According to HSE06 on r2SCAN geometries, a Ga atom (bonded to 4 O; 3.90 Å from the defect) at an O vacancy (charge 0; the missing O was bonded to 3 Ga; nearest metals Ga at 1.4 Å, Ga at 1.7 Å, Ga at 2.0 Å, Ga at 3.3 Å and Ga at 3.7 Å) in amorphous phase of In-Ga-Zn-O with 1:4:1 cation stoichiometry (remark: such values missed their lab check; a learned potential made the glass; includes a lasting rearrangement of the glass) has a quadrupole interaction constant C_Q of the ⁷¹Ga nucleus of -19.9 MHz. At the HSE06 ΔSCF on r2SCAN+rVV10 geometries level, a Cl atom (bonded to Hf of the surface) of intact adsorbed SiMe2Cl2 on hydroxyl-covered monoclinic HfO2(-111) with OH densities of 2.3 nm⁻² (terminal) and 2.3 nm⁻² (bridging) (adsorbed at an areal density of 0.76/nm²) (remark: not checked against measurements; partly dissociated, with a bond stretched by over 18%; at best metastable, as a reacted form is lower) shows a core-level Cl 2p3/2 binding-energy shift (relative to Cl bonded to Si in gaseous SiMe2Cl2) of -2.65 eV.